Calculated properties

Formula, Space group, Theory, Result
SrNiCo2O6, P-1, r2SCAN+U, largest atomic moment 2.76 μB; magnetisation 0.00 T
CoFe2O2F4, P4_2/mnm, r2SCAN+U, largest atomic moment 3.92 μB; magnetisation 0.00 T; lead of parallel spins over the best other order -91 meV per magnetic atom
manganese nickel nitride, P4/mmm, r²SCAN, largest atomic moment 3.40 μB; magnetisation 1.00 T; size of the spin polarisation at Fermi level 4 %; lead of parallel spins over the best other order -129 meV per magnetic atom
K2TcBr6, Fm-3m, r2SCAN+rVV10, largest atomic moment 2.20 μB; magnetisation 0.00 T; lead of parallel spins over the best other order -16 meV per magnetic atom
AgCrTiS4, Imma, r²SCAN, largest atomic moment 2.77 μB; magnetisation 0.00 T; lead of parallel spins over the best other order -7 meV per magnetic atom
NaFeIr2O8, P2/c, HSE, largest atomic moment 3.97 μB; magnetisation 0.00 T
MgCo6P4, P-6m2, r²SCAN, largest atomic moment 0.49 μB; magnetisation 0.19 T; size of the spin polarisation at Fermi level 27 %; lead of parallel spins over the best other order 5 meV per magnetic atom
Gd4Mg3Au9, Pm-3m, GGA-PBE, largest atomic moment 6.98 μB; magnetisation 0.50 T; size of the spin polarisation at Fermi level 6 %
CsPdF3, P6_3/mmc, HSE, largest atomic moment 1.41 μB; magnetisation 0.09 T
LiV4O5, P-1, r²SCAN, largest atomic moment 1.96 μB; magnetisation 0.01 T; size of the spin polarisation at Fermi level 34 %; lead of parallel spins over the best other order -305.6 meV per magnetic atom
K2NiPdF6, I4/m, GGA-PBE, largest atomic moment 1.39 μB; magnetisation 0.00 T
MnFe4Al8, I4/mmm, r²SCAN, largest atomic moment 3.92 μB; magnetisation 0.68 T; size of the spin polarisation at Fermi level 50 %; lead of parallel spins over the best other order 19 meV per magnetic atom
Li2Mn2Hg13O3, C2/m, r²SCAN, largest atomic moment 3.97 μB; magnetisation 0.00 T; size of the spin polarisation at Fermi level 0.0 %; lead of parallel spins over the best other order -34 meV per magnetic atom
LiBe2CrO4, R3m, r2SCAN+U, largest atomic moment 2.34 μB; magnetisation 0.00 T; lead of parallel spins over the best other order -117 meV per magnetic atom
NaV2HS2, P4/mmm, r2SCAN+rVV10, largest atomic moment 1.53 μB; magnetisation 0.00 T; lead of parallel spins over the best other order -362.9 meV per magnetic atom
LiReO3, Pnma, r²SCAN, largest atomic moment 0.58 μB; magnetisation 0.00 T; size of the spin polarisation at Fermi level 0.0 %; lead of parallel spins over the best other order -42.9 meV per magnetic atom